First-principles data

Within r2SCAN+rVV10, ZrO2 + 12.5 at.% La (cation basis), orthorhombic Pbca, antipolar, with 3.12% of O sites empty to balance the dopant charge (zero pressure, one Zr28La4O62 SQS) is found to have an effective coordination number (ECN) of La of 7.1, a mean bond length at La sites of 2.427 Å, an effective coordination number (ECN) of Zr of 6.6, a mean bond length at Zr sites of 2.147 Å, an effective coordination number (ECN) of O of 3.3 and a mean bond length at O sites of 2.162 Å.
Within r2SCAN+rVV10, tetragonal (P42/nmc) Hf0.5Zr0.5O2 with La on 12.5% of the cation sites, Ce on 6.25% of the cation sites and compensating vacancies on 3.12% of the O sites (stress-free, one quasi-random Hf13Zr13La4Ce2O62 cell) (remark: the tetragonal cell is distorted, and is tetragonal only on average) is found to have an effective coordination number (ECN) of La of 7.7, a mean bond length at La sites of 2.441 Å, an effective coordination number (ECN) of Hf of 6.6, a mean bond length at Hf sites of 2.132 Å, an effective coordination number (ECN) of Zr of 6.7 and a mean bond length at Zr sites of 2.163 Å.